DFT results

According to HSE, the S-substituted N dangling bond (three Ga back-bonds) near the Si₃N₄/polar GaN interface (in the GaN, 1.1 Å away from interface 2 with Si₃N₄, nitrogen face (000-1)) (remark: one site in one model; shallow levels aren't counted) has a q (E_VBM ≤ E_F ≤ E_CBM, GaN) of 0.00 e.
At the HSE level, a Ga dangling bond with three N back-bonds plus an added H atom near the interface between Al₂SiO₅ and GaN(0001) (in the GaN, 0.8 Å away from interface 1 with Al₂SiO₅, gallium face (0001)) (remark: one site in one model; shallow levels aren't counted; a lower structure may be missing; a form with H as a separate proton is probably lower) shows a q (E_VBM ≤ E_F ≤ E_CBM, GaN) of 0.00 e.
According to r²SCAN, Al_Ga near the interface of pseudomorphic Al₀.₂₅Ga₀.₇₅N on GaN(0001) (3.6 Å into GaN from interface 1, Ga-face GaN (0001) / Al₀.₂₅Ga₀.₇₅N, 4-fold N coordination) (remark: one site in one model; shallow levels aren't counted) has a q (E_VBM ≤ E_F ≤ E_CBM, GaN) of 0.00 e.
At the HSE level, Al substituting for Ga near the interface of Al₂O₃ on GaN(0001) (6.1 Å into GaN from interface 1, Ga-face GaN (0001) / Al₂O₃, 4-fold N coordination) (remark: one site in one model; shallow levels aren't counted) shows a q (E_VBM ≤ E_F ≤ E_CBM, GaN) of 0.00 e.
At the HISS level, a •N≡Ga3 dangling bond with the N replaced by O, near the interface of HfO₂ on GaN(0001) (in the GaN, 1.2 Å away from interface 2 with HfO₂, nitrogen face (000-1)) (remark: one site in one model; shallow levels aren't counted) shows a q (E_VBM ≤ E_F ≤ E_CBM, GaN) of 0.00 e.
According to HSE, a (V_O + 2F) defect near the interface of SiO₂ on the polar surfaces of GaN (1.4 Å from the N-face GaN (000-1) interface (interface 2) into the amorphous SiO₂) (remark: one site in one model; shallow levels aren't counted) has a q (E_VBM ≤ E_F ≤ E_CBM, GaN) of 0.00 e.